At the r2SCAN meta-GGA level, Fe2Pd intermetallic (Immm, no. 71) shows an absolute spin polarisation at the Fermi level of 65 % and an energy by which FM order is favored over the best competing order of 10 meV per magnetic atom. At the r2SCAN meta-GGA level, the (21-31) face of lutetium yttrium carbide Lu3YC3 (R3c, no. 161) (remark: may be polar) shows a specific surface energy of 1.65 J m⁻². According to r2SCAN+rVV10, ordered CuIn0.5Al0.5Se0.5S1.5 (P1, no. 1) has an enthalpy of formation of -0.76 eV per atom. According to r2SCAN+rVV10, the (010) face of Ag2AsGaHg2Se6 (Cm, no. 8) has an ionization energy of 5.44 eV. Measurements on GeO2 (phase not stated) find a cohesive energy of 5.01 eV per atom (heats of formation). Measurements on GeO2 (rutile structure, P42/mnm) find a density of 6.279 g/cm³ (298 K). At the r2SCAN meta-GGA level, GeO2 (C2/c, no. 15) shows a crystal density of 4.41 g/cm³ and a cohesive energy of 4.92 eV per atom. At the r2SCAN's bands fitted to HSE06's (with spin-orbit coupling) level, In6S7 (P21/m) (temperature: 900, bands: hse06, carriers: holes, doping: 19) shows a HSE06+SOC band gap of the bands used of 0.81 eV. According to r2SCAN meta-GGA, FeCo7 intermetallic (P-6m2, no. 187) has a volume per atom of 10.8 Å³/atom. At the r2SCAN+rVV10 level, the tungsten aluminum boride W4Al3B4 (Immm, no. 71) shows a crystal density of 11.51 g/cm³, an energy above the lowest-energy combination of other phases of 18 meV atom⁻¹, a cohesive energy of 6.68 eV per atom and an electronic density of states at the Fermi level N(E_F) of 0.21 per eV per atom. At the r2SCAN+rVV10 level, the strontium lead sulfide Sr3PbS4 (Pm-3m, no. 221) shows an enthalpy of formation of -2.04 eV per atom. At the r2SCAN meta-GGA level, the (10-14) surface of BaPt3 (R-3m) shows a specific surface energy of 1.10 J m⁻². At the HSE06 with spin-orbit coupling level, ordered In0.875Ga0.125Se (R3m, no. 160) (donors: 5, acceptors: 5, bias: 0.3) shows a calculated offset of the lowest direct gap above the band gap of 0.00 eV and a conduction-band density of states mass m_d* on the n-type side of 0.16 m0. At the optB86b-vdW level, Ti2CH2 (P3m1, no. 156) shows a volume per atom of 8.1 Å³/atom. According to r2SCAN meta-GGA, BaLaCu2O6 (Fm-3m) has an energy width ΔE of the transparent range above the lowest plasmon resonance of 1.14 eV, a photon-energy span of the hyperbolic band of 0.00 eV, a C* of 2, a CIE 1976 lightness (L*) of 82, a CIELAB a* of -1 and a b* value of -1. At the phonons at Γ and the response to a field (r2SCAN+rVV10) level, NaSrHgBi intermetallic (F-43m, no. 216) (temperature: 300, bands: hse06, carriers: holes, doping: 19) shows an ε_s (AMSET input) of 34.0 and a polar phonon effective energy ħω_eff of 12 meV. At the Boltzmann equation in the hybrid HSE06 level, BeCP2 (I-42d, no. 122) (temperature: 300) shows an average lattice thermal conductivity at 300 K (HSE06) of 180.2 W/(m K), a min. principal κ_L (300 K, BTE, HSE06) of 176.76 W/(m K), a κ_ph anisotropy ratio (max/min, 300 K, HSE06-BTE) of 1.06, an average phonon linewidth-to-frequency ratio at 300 K from the Boltzmann transport equation with HSE06 of 0.20 % and a fractional contribution of the wave-like channel to κ_ph at T = 300 K (BTE, HSE06 force constants) of 0.00 %. According to HSE06 hybrid DFT, Sb4B2O9 (P21) has a magnetic moment per atom of 0.00 μB per atom. At the AMSET (on r2SCAN's bands) level, spinel CdGa2O4 (wavelength: 266, thickness: 1200, diameter: 40, bias: 3, gap: HSE06, bands: semilocal) shows a μ_e in the photodiode of 328.2 cm² V⁻¹ s⁻¹ and a photodiode hole mobility μ_h of 15.0 cm² V⁻¹ s⁻¹. According to r2SCAN meta-GGA, AsGeLiO5 (C2/m, no. 12) has a crystal density of 4.55 g/cm³, an energy above the lowest-energy combination of other phases of 116 meV atom⁻¹ and a cohesive energy of 4.45 eV per atom. According to r2SCAN meta-GGA, the (100) face of lithium thallium iron fluoride LiTl2FeF6 (Fm-3m, no. 225) has a specific surface energy of 0.33 J m⁻². According to G₀W₀@r2SCAN (with r2SCAN's spin-orbit coupling added), PbSn3O8 (R-3) has a calculated E_g^dir (G0W0+SOC) of 1.85 eV and a calculated E_g,dir − E_g (G0W0+SOC) of 0.13 eV. According to r2SCAN0, the lanthanum tungsten oxide La2W3O12 (Ia-3d, no. 230) has a magnetic moment per atom of 0.00 μB per atom. At the r2SCAN, quasi-harmonic to first order level, the scandium iron gallium silicide Sc6Fe16Ga7Si (Fm-3m, no. 225) shows a r2SCAN-calculated average linear thermal expansivity at T = 300 K of 8.7 ppm/K, an average linear thermal expansion coefficient from 300 to 1000 K calculated with r2SCAN of 9.1 ppm/K, a r2SCAN-calculated mean Grüneisen constant at 300 K of 1.07 and a r2SCAN thermal pressure coefficient at 300 K of 2.86 MPa/K. According to r2SCAN meta-GGA, the (100) face of yttrium indium silicide Y2InSi2 (P4/mbm, no. 127) has a specific surface energy of 1.02 J m⁻². According to r2SCAN meta-GGA, CaZrS3 (Pnma) (carriers: holes, per-atom: 0.1) has a r2SCAN superconducting transition temperature at a doping of 0.1 holes per atom of 0.4 K, a T_c (anisotropic, r2SCAN, 0.1 holes/atom) of 0.4 K, an e-ph coupling parameter for 0.1 doped holes per atom using the r²SCAN functional of 0.37 and a r2SCAN logarithmically averaged phonon energy ħω_log at a doping of 0.1 holes per atom of 16.1 meV.